- PdPt2W (P4/mmm, #123): DFT (r2SCAN) bulk modulus B 251 GPa
- F2ORu (P21/c, #14): DFT (r2SCAN) bulk modulus B 58 GPa
- Cu3HoO8Pb2Sr2 (P21/c, #14): DFT (r2SCAN) bulk modulus B 105 GPa
- Au2SbSc5 (I4/mcm, #140): DFT (r2SCAN) bulk modulus B 81 GPa
- CuPtSi2Y (I-4m2, #119): DFT (r2SCAN) bulk modulus B 145 GPa
- Ba2GaO5Sc (Imma, #74): DFT (r2SCAN) bulk modulus B 115 GPa
- RbCuNb3Cl9 (P-1): DFT (r2SCAN) bulk modulus B 25 GPa
- AgCs2F4 (Cmce, #64): DFT (r2SCAN) bulk modulus B 31 GPa
- Cu2GaSr (R-3m, #166): DFT (r2SCAN) bulk modulus B 60 GPa
- MgRu4Y5 (P4/mmm, #123): DFT (r2SCAN) bulk modulus B 81 GPa
- BaCo2O8P2 (R-3, #148): r²SCAN+U bulk modulus B 79 GPa
- KO10V4 (Cmcm, #63): r²SCAN+U bulk modulus B 70 GPa